With DD-PBE0 on HSE06 geometries, we obtain for a Hf_Al-Ti_Al pair in wurtzite AlN (space group P6₃mc) (charge -1, spin 3/2, about C1 symmetry, nucleus: Al with 4 N at 1.80 to 1.91 Å, 3.2 Å from the atom with the most spin) (remark: the ground state is unsure; the isotropic part lacks core polarization) an isotropic component of the aluminum-27 hyperfine interaction of 17.4 MHz and a ²⁷Al dipolar hyperfine coupling b (A_∥ = a_iso + 2b) of 1.04 MHz.